Simulation summary

Q: What does DFT-HSE06 give for Ba2CuAlF9 (space group P21)?
A: The theoretical band gap is 4.31 eV.

Task: estimate the DFT-HSE06 result for orthorhombic Ce2O4Rb (space group Cmcm, #63).
Answer: theoretical band gap 0.37 eV

Task: estimate the DFT-HSE06 result for KMn(CO3)F (space group P-6c2).
Answer: theoretical band gap 5.31 eV

Q: What does DFT-HSE06 give for triclinic BaCo4InO7 (space group P1, #1)?
A: The theoretical band gap is 1.76 eV.

Task: estimate the DFT-HSE06 result for AgCuHgSnS4 (space group I-4).
Answer: theoretical band gap 0.74 eV

Q: What does DFT-HSE06 give for pyrochlore Dy2O7Ru2 (remark: 4f levels left out)?
A: The theoretical band gap is 1.57 eV.

Q: What does DFT-r2SCAN give for monoclinic KNdO12P4 (space group C2/c, #15) (remark: 4f levels left out)?
A: The theoretical band gap is 6.27 eV.

Q: What does DFT-HSE06 give for monoclinic CsHMnO10P3 (space group C2, #5)?
A: The theoretical band gap is 2.85 eV.

Q: What does DFT-r2SCAN give for orthorhombic Ba3Ga2Ge3 (space group Cmcm, #63)?
A: The theoretical band gap is 0.00 eV.

Task: estimate the DFT-HSE06 result for rhombohedral BiCl8KZn2 (space group R-3, #148).
Answer: theoretical band gap 4.49 eV

Q: What does DFT-HSE06 give for monoclinic BaF5Gd (space group C2/c, #15)?
A: The theoretical band gap is 9.28 eV.

Q: What does DFT-HSE06 give for orthorhombic Au4S3Tl2 (space group Pmmn, #59)?
A: The theoretical band gap is 1.68 eV.
When Au4S3Tl2 (phase not stated) is measured, the band gap is 1.63 eV (direct).

Task: estimate the DFT-HSE06 result for Cs2Sb2O5 (space group P1).
Answer: theoretical band gap 4.68 eV

Task: estimate the DFT-HSE06 result for monoclinic Br5LaNaRb (space group C2/c, #15).
Answer: theoretical band gap 5.28 eV

Q: What does DFT-HSE06 give for triclinic Ag2Cl6TlV (space group P1, #1)?
A: The theoretical band gap is 2.19 eV.

Task: estimate the DFT-r2SCAN result for tetragonal GaMg6Pt (space group I4/mmm, #139).
Answer: theoretical band gap 0.00 eV

Task: estimate the DFT-r2SCAN result for orthorhombic Cl6Li2Pt (space group Pnnm, #58).
Answer: theoretical band gap 2.34 eV

Task: estimate the DFT-HSE06 result for monoclinic Li2N5Ta3 (space group C2/m, #12).
Answer: theoretical band gap 0.00 eV

Task: estimate the r²SCAN+rVV10 result for orthorhombic AlBi3S6 (space group Cmc21, #36).
Answer: theoretical band gap 1.81 eV

Task: estimate the DFT-HSE06 result for trigonal BiCl6CoTl (space group P312, #149).
Answer: theoretical band gap 3.66 eV

Task: estimate the DFT-r2SCAN result for Ba3BiTe2O9 (space group P-3m1).
Answer: theoretical band gap 0.00 eV

Task: estimate the DFT-HSE06 result for monoclinic K2N4NpPa (space group P2/m, #10).
Answer: theoretical band gap 2.07 eV

Task: estimate the DFT-r2SCAN result for tetragonal CaPd3Sc2 (space group P4/mmm, #123).
Answer: theoretical band gap 0.00 eV

Q: What does DFT-HSE06 give for Ag2InAsS4 (space group P1)?
A: The theoretical band gap is 1.53 eV.